Calculated properties

[r²SCAN] GaTa2F11 (space group Ibam, no. 72): electron effective mass = 3.80 m_e
[r2SCAN+U] Mn2Fe3Nb(PO4)6 (space group R3, no. 146): electron effective mass = 33.00 m_e
[r2SCAN+rVV10] K5AgSb2 (space group R-3m, no. 166): electron effective mass = 0.22 m_e
[r²SCAN] melilite-type Nd2Be2SiO7: electron effective mass = 0.86 m_e
[r²SCAN] K3PaNb2O9 (space group P-3m1, no. 164): electron effective mass = 1.00 m_e
[r2SCAN+U] Ac2NiSnO6 (space group P21/c): electron effective mass = 1.40 m_e
[r²SCAN] NaLi6TaO6 (space group R-3m): electron effective mass = 0.76 m_e
[r2SCAN+rVV10] C22H18N4O2S2 (space group P-1, no. 2): electron effective mass = 2.50 m_e
[r2SCAN+rVV10] K2MgSn2S6 (space group C2/m, no. 12): electron effective mass = 0.77 m_e
[r²SCAN] Pb4LuSb3O13 (space group R3m, no. 160): electron effective mass = 0.34 m_e
[r2SCAN+U] Mg2FeTaO6 (space group R3, no. 146): electron effective mass = 42.00 m_e
[r²SCAN] K2Li2TiS4 (space group P42/mcm, no. 132): electron effective mass = 2.50 m_e
[r²SCAN] LiAg2InCl6 (space group R3, no. 146): electron effective mass = 0.47 m_e
[r2SCAN+rVV10] orthorhombic CsAgCl2: electron effective mass = 0.42 m_e
[r²SCAN] Cs3P6N11 (space group P4132): electron effective mass = 1.10 m_e
[r2SCAN+rVV10] CsHgAuSe2 (space group Cmme): electron effective mass = 0.34 m_e